Calculated properties

Calculations on AlCu [Pm-3m, #221] (with the lattice vectors of NiAl) with r²SCAN yield an electronic DOS in a window of about ±0.2 eV centered on the Fermi energy of 0.252 states/eV per atom and a mean Fermi velocity ⟨vF⟩ of 9.067 10⁵ m/s.
Calculations on NbW2TiSi4 [Pmm2, #25] (-1% strain applied along the [010] axis) with rev-vdW-DF2 yield an electronic DOS in a window of about ±0.2 eV centered on the Fermi energy of 0.513 states/eV per atom, a strain energy of 0.751 meV/atom and an applied uniaxial stress (σ > 0 for tension) of -1.239 GPa.
Calculations on W2TaSi6 [Fmmm] with GGA-PBEsol yield an electronic DOS in a window of about ±0.2 eV centered on the Fermi energy of 0.268 states/eV per atom.
Calculations on Ag2La [P6/mmm, #191] (with the lattice vectors of LaZn2) with r²SCAN yield an electronic DOS in a window of about ±0.2 eV centered on the Fermi energy of 0.677 states/eV per atom and a mean Fermi velocity ⟨vF⟩ of 4.982 10⁵ m/s.
With GGA-PBEsol, we obtain for TiNbSi4 [F222] an electronic DOS in a window of about ±0.2 eV centered on the Fermi energy of 0.262 states/eV per atom.
Calculations on Rh6PbGe [P-6m2] (+2.4% biaxial strain in the (0001) plane) with WC yield an electronic DOS in a window of about ±0.2 eV centered on the Fermi energy of 0.918 states/eV per atom.
With GGA-PBE, we obtain for ordered W0.75Mo0.25 [R-3m, #166] (+1% (0001) biaxial strain) an electronic DOS in a window of about ±0.2 eV centered on the Fermi energy of 0.499 states/eV per atom, a mean Fermi velocity ⟨vF⟩ of 7.561 10⁵ m/s, a strain energy of 4.881 meV/atom and a mean in-plane stress (negative in compression) of 5.012 GPa.
Calculations on VNI [Cmmm, #65] (P = 6 GPa) with optB86b-vdW yield an electronic DOS in a window of about ±0.2 eV centered on the Fermi energy of 0.677 states/eV per atom, a spin polarisation in the vicinity of the Fermi level of 34.84 % and a largest atomic spin magnetic moment of 0.971 Bohr magnetons.
Calculations on Au6SnGe [Pmm2] with GGA-PBE yield an electronic DOS in a window of about ±0.2 eV centered on the Fermi energy of 0.277 states/eV per atom.
With GGA-PBEsol, we obtain for MnHfSr2O6 [P4/mmm, #123] (remark: not the ground state; doubtful) an electronic DOS in a window of about ±0.2 eV centered on the Fermi energy of 0.213 states/eV per atom and a spin polarisation in the vicinity of the Fermi level of 75.04 %.
Calculations on purple plague (AuAl2) [Fm-3m] with GGA-PBEsol yield an electronic DOS in a window of about ±0.2 eV centered on the Fermi energy of 0.303 states/eV per atom, a mean Fermi velocity ⟨vF⟩ of 10.98 10⁵ m/s, a Voigt–Reuss–Hill shear modulus of 41.51 GPa, an E_VRH of 111.2 GPa, an elastic stiffness coefficient c11 of 154.1 GPa and an elastic stiffness coefficient c12 of 95.63 GPa.
With rSCAN, we obtain for TaTiBa2O6 [P4/mmm, #123] an electronic DOS in a window of about ±0.2 eV centered on the Fermi energy of 0.226 states/eV per atom.
With PBE+D3(BJ), we obtain for SnTiS4 [C2/m, #12] (remark: doubtful) an electronic DOS in a window of about ±0.2 eV centered on the Fermi energy of 0.169 states/eV per atom.
Calculations on RhAl2Ni [P3m1] with r²SCAN yield an electronic DOS in a window of about ±0.2 eV centered on the Fermi energy of 0.608 states/eV per atom and a mean Fermi velocity ⟨vF⟩ of 3.928 10⁵ m/s.
With LDA, we obtain for NbS2 [P-3m1, #164] an electronic DOS in a window of about ±0.2 eV centered on the Fermi energy of 0.519 states/eV per atom and a mean Fermi velocity ⟨vF⟩ of 5.083 10⁵ m/s.
Calculations on fluorite-type PtGa2 [Fm-3m] with WC yield an electronic DOS in a window of about ±0.2 eV centered on the Fermi energy of 0.432 states/eV per atom and a mean Fermi velocity ⟨vF⟩ of 9.601 10⁵ m/s.
Calculations on AlCuAgNi [F-43m, #216] with MS2 yield an electronic DOS in a window of about ±0.2 eV centered on the Fermi energy of 0.391 states/eV per atom and a mean Fermi velocity ⟨vF⟩ of 8.672 10⁵ m/s.
With GGA-PBEsol, we obtain for gamma AlTi an electronic DOS in a window of about ±0.2 eV centered on the Fermi energy of 0.887 states/eV per atom, a mean Fermi velocity ⟨vF⟩ of 3.781 10⁵ m/s, a Drude ħω_p (rms average over x, y and z) of 4.903 eV, an ab-plane unscreened plasma frequency of 5.056 eV, a c-axis Drude plasma frequency of 4.582 eV and a directionally averaged resistivity–mean free path product of 8.713 10⁻¹⁶ Ω m².
Calculations on ReSSe [P-6m2] with LDA yield an electronic DOS in a window of about ±0.2 eV centered on the Fermi energy of 0.792 states/eV per atom.
Calculations on Ga2B2N3Sb [Amm2, #38] (with the lattice vectors of Al2B2N3Sb) with GGA-PBE yield an electronic DOS in a window of about ±0.2 eV centered on the Fermi energy of 0.227 states/eV per atom.
Calculations on NiAs-type SnIr [P6_3/mmc, #194] with GGA-PBE yield an electronic DOS in a window of about ±0.2 eV centered on the Fermi energy of 0.416 states/eV per atom and a mean Fermi velocity ⟨vF⟩ of 7.179 10⁵ m/s.
Calculations on ordered HgS0.5Se0.5 [R-3m, #166] with WC yield an electronic DOS in a window of about ±0.2 eV centered on the Fermi energy of 0.475 states/eV per atom and a mean Fermi velocity ⟨vF⟩ of 5.398 10⁵ m/s.
With WC, we obtain for SnNbPb2O6 [I4/m, #87] an electronic DOS in a window of about ±0.2 eV centered on the Fermi energy of 0.190 states/eV per atom.
With vdW-DF-C09, we obtain for Ge2SbGaTe5 [P3m1, #156] (+1% (0001) biaxial strain) an electronic DOS in a window of about ±0.2 eV centered on the Fermi energy of 0.254 states/eV per atom.